HSE06 run on monoclinic Zn₂STe (Cm, #8), Bi at the Te position (site 2 of 3), 1-in-9 replacement finished: substitution energy E_sub = 2.16 eV
SevenNet-l3i5 (machine-learned potential) run on SC16 gallium arsenide (Pa3̄, #205), Ge at the As position, 1-in-16 replacement finished: substitution energy E_sub = 0.70 eV
PET-OMAD-S (machine-learned potential) run on tetragonal HfZrMoZn (P4mm, #99), vanadium at the Zr position, 1-in-8 replacement finished: substitution energy E_sub = 0.57 eV
HSE06 run on orthorhombic Cd₆SSe₂Te₃ (Pmm2, #25), Cl at the Se position, 1-in-4 replacement finished: substitution energy E_sub = 0.81 eV
LDA run on Mg2Ga (P31c), Si substituting for Ga (9-fold site), 1 in 18 (remark: doubtful: it includes the strain energy of another functional's geometry) finished: substitution energy E_sub = 0.31 eV
MACE-MPA-0 (machine-learned potential) run on Heusler MnCo2Si (Fm-3m), Ag substituting for Si, 1 in 8 finished: substitution energy E_sub = 3.03 eV
r2SCAN run on tetragonal Sc₆ZrSe₈ (I4/mmm, #139), Te at the Se position (6-fold site), 1-in-16 replacement finished: substitution energy E_sub = 1.44 eV
PET-OMat-S (machine-learned potential) run on tetragonal YAu₂ (I4/mmm, #139), In at the Au position, 1-in-18 replacement finished: substitution energy E_sub = 0.81 eV